Simulation summary

stannite Cu2HgSnSe4 (I-42m)
functional: PBE+rVV10L
calculated VBM–CBM gap: 0.0 eV
observed: band gap = 0.17 eV (tetragonal)

TaNbP2 (Pc)
functional: optB88-vdW
calculated VBM–CBM gap: 0.0 eV

Zn5Se2Te3 (I-4m2)
functional: r²SCAN
calculated VBM–CBM gap: 1.4 eV

BaSrZr2O6 (P4/mmm, No. 123), at 12 GPa
functional: GW (G0W0 from PBE)
calculated VBM–CBM gap: 4.9 eV